Simulation summary

compound & space group & case & method & remark & result \\
\hline
tetragonal Ag3Cu & P4/nmm, no. 129 & (101) surface, slab thickness = 8.4 Å & mTASK & - & near-Fermi-level density of states (DOS, window half-width ≈ 0.2 eV) 0.311 states/eV per atom \\
rhombohedral ordered Zr0.375Ti0.625N & R-3m, no. 166 & oxygen dopant on a nitrogen site (site 1 of 4), 4.17% O substitution & DFT (PBEsol) & - & near-Fermi-level density of states (DOS, window half-width ≈ 0.4 eV) 0.384 states/eV per atom \\
monoclinic InNbO4 & P2/c, no. 13 & mercury dopant on an indium site, 1 in every 4 substituted & MACE-MPA-0 (machine-learned potential) & - & substitution energy 3.98 eV \\
tetragonal K2NaSbO4 & I-4, no. 82 & (100) surface, slab thickness = 6.1 Å & HISS+SOC & - & EA 2.27 eV \\
ScBr3 & - & tellurium dopant on a bromine site in a sheet, 1 in every 24 substituted & sX-LDA & - & valence band maximum below the vacuum level 6.96 eV \\
orthorhombic BaMgAg & Pnma, no. 62 & - & HSE12s & - & near-Fermi-level density of states (DOS, window half-width ≈ 0.4 eV) 0.612 states/eV per atom \\
Ba3ZrTi2O9 & Amm2 & - & DFT (r2SCAN) & - & a 12.04 Å; length of lattice vector b 5.839 Å; c-axis lattice parameter 5.882 Å \\
monoclinic ordered PbS0.75Te0.25 & Pm, no. 6 & - & r2SCAN+rVV10 & - & a 6.187 Å; length of lattice vector b 4.290 Å; c-axis lattice parameter 8.645 Å \\
L12 Fe3Pt & Pm-3m & (311) surface, 6.6 Å film & N12 & - & net spin moment 2.18 μB/atom \\
orthorhombic CrRu3 & Imm2, no. 44 & (100) surface, slab thickness = 4.0 Å & DFT (PBEsol) & - & E_vac − E_F 4.50 eV \\
Fe2Co2Al7 & C2/m & (100) surface, 8.9 Å film & DFT (PBEsol) & doubtful & degree of spin polarisation around E_F -2.39 % \\
tetragonal Sc2AgGa & P4/mmm, no. 123 & - & DFT (r2SCAN) & - & near-Fermi-level density of states (DOS, window half-width ≈ 0.2 eV) 0.608 states/eV per atom; ⟨v_F⟩ 3.907 10⁵ m/s \\